Computed values

We ran HSE06 + Boltzmann transport with a constant mean free path on MoTaN (P4/nmm, no. 129) (r2SCAN structure) (remark: not checked against measurements; the lattice has imaginary phonons at 295 K in one or more functionals) and found that its transverse Lorentz-force magnetoresistance Δρ/ρ (mean over three axes, B × MFP = 100 T nm) is 1.3 %, its transverse Lorentz-force magnetoresistance Δρ/ρ (mean over three axes, B × MFP = 1000 T nm) is 34 %, its ordinary (orbital) longitudinal magnetoresistance averaged over three axes at a field–mean-free-path product of 100 T nm is 0.59 % and its ordinary (orbital) longitudinal magnetoresistance averaged over three axes at a field–mean-free-path product of 1000 T nm is 5.9 %.
We ran r2SCAN + Boltzmann transport with a constant mean free path on GaMg (I41/a, no. 88) (r2SCAN structure) (remark: not checked against measurements) and found that its transverse Lorentz-force magnetoresistance Δρ/ρ (mean over three axes, B × MFP = 100 T nm) is 3.5 %, its transverse Lorentz-force magnetoresistance Δρ/ρ (mean over three axes, B × MFP = 1000 T nm) is 64 %, its ordinary (orbital) longitudinal magnetoresistance averaged over three axes at a field–mean-free-path product of 100 T nm is 2.2 % and its ordinary (orbital) longitudinal magnetoresistance averaged over three axes at a field–mean-free-path product of 1000 T nm is 30 %.